At the r²SCAN+rVV10 level, C4H6CuN6Na2O4 (P2/c) shows an average atomic basin volume of sodium from Bader analysis of 8.6 Å³, an average atomic basin volume of copper from Bader analysis of 11.6 Å³, an average atomic basin volume of carbon from Bader analysis of 7.3 Å³, an average atomic basin volume of oxygen from Bader analysis of 15.5 Å³, an average atomic basin volume of nitrogen from Bader analysis of 14.4 Å³ and an average atomic basin volume of hydrogen from Bader analysis of 6.3 Å³.
According to r2SCAN, Al3Pt4Sr2 (Cmce) has an average atomic basin volume of strontium from Bader analysis of 16.6 Å³, an average atomic basin volume of platinum from Bader analysis of 28.7 Å³ and an average atomic basin volume of aluminum from Bader analysis of 7.7 Å³.